Simulation summary

BaSiF$_{6}$ [Fm$\bar{3}$m]
functional: PET-MAD-S 1.6 (machine-learned potential)
softest optical mode frequency at q = 0 (negative if unstable): -48.35 cm⁻¹

MgTiCuZn [F$\bar{4}$3m]
functional: SevenNet-l3i5 (machine-learned potential)
softest optical mode frequency at q = 0 (negative if unstable): 121.3 cm⁻¹

NiAlGa [Amm2]
functional: r2SCAN
softest optical mode frequency at q = 0 (negative if unstable): 92.28 cm⁻¹

MgSc$_{2}$GeO$_{6}$ [R3]
functional: PBEsol
softest optical mode frequency at q = 0 (negative if unstable): 201.4 cm⁻¹
relative permittivity ε$_{r}$ (electronic contribution, averaged over directions): 4.341
zero-frequency electronic refractive index (directional average): 2.083
signed birefringence (n$_{ε}$ − n$_{ω}$): -0.057

CsBrF$_{6}$ [R$\bar{3}$m], lattice parameters set to CsClF$_{6}$ values
functional: r2SCAN
softest optical mode frequency at q = 0 (negative if unstable): 53.28 cm⁻¹
relative permittivity ε$_{r}$ (electronic contribution, averaged over directions): 2.344
zero-frequency electronic refractive index (directional average): 1.531
signed birefringence (n$_{ε}$ − n$_{ω}$): 0.002

AlB2-type TaB$_{2}$ [P6/mmm]
functional: rev-vdW-DF2
softest optical mode frequency at q = 0 (negative if unstable): 398.0 cm⁻¹

Ca$_{3}$PtAl$_{3}$Sn$_{2}$ [P$\bar{6}$2m]
functional: PBEsol
softest optical mode frequency at q = 0 (negative if unstable): 79.71 cm⁻¹
phonon contribution to the basal-plane electrical resistivity at 300 K: 23.77 micro-ohm cm
phonon-induced electrical resistivity in the c direction at 300 K: 27.75 micro-ohm cm
λ: 0.238
conduction-electron mean free path at 300 K: 11.88 nm

Be$_{2}$Zn$_{3}$CdSe$_{4}$Te$_{2}$ [P1]
functional: PBEsol
softest optical mode frequency at q = 0 (negative if unstable): 47.56 cm⁻¹
relative permittivity ε$_{r}$ (electronic contribution, averaged over directions): 7.618
zero-frequency electronic refractive index (directional average): 2.760

Sc2Sn [I4/mmm]
functional: HISS
softest optical mode frequency at q = 0 (negative if unstable): 138.6 cm⁻¹

KGaTe$_{2}$ [I$\bar{4}$2d]
functional: PET-MAD-S 1.6 (machine-learned potential)
softest optical mode frequency at q = 0 (negative if unstable): 35.81 cm⁻¹

Ni2In-type MnCoGe, +1.5% uniaxial deformation along [11$\bar{2}$0]
functional: PBEsol
softest optical mode frequency at q = 0 (negative if unstable): 99.41 cm⁻¹

BaPdH$_{6}$ [R$\bar{3}$m], lattice parameters set to SrPdH$_{6}$ values
functional: HSE06
softest optical mode frequency at q = 0 (negative if unstable): 107.4 cm⁻¹